compound  symmetry  case  theory  remark  result
Si3N4  -  Si recoil, β-Si3N4 prototype, PKA CN = 4 (N), N = 182 atoms, T = 0 K, v0 at ≈3° to [11-20] and 25° to a PKA→neighbor bond, impact parameter b = 0.7 Å for N 1.6 Å downrange  r2SCAN molecular dynamics  not checked against measurements  E_stored (relaxed defects, E_PKA = 39.1 eV) 10.12 eV; E_stored (relaxed defects, E_PKA = 42.8 eV) 10.15 eV
SiC  F-43m, cubic  C recoil, 184-atom simulation box at 0 K, individual trajectory at recoil energy 20.6 eV, 4 bonded Si neighbours, impulse along [0.17 -1 0.01] at 48° to the direction towards one of them, C atom 4.3 Å forward along the recoil axis and 0.7 Å off it  HSE06 on r2SCAN geometries  not checked against measurements  stored defect energy after relaxation 11.48 eV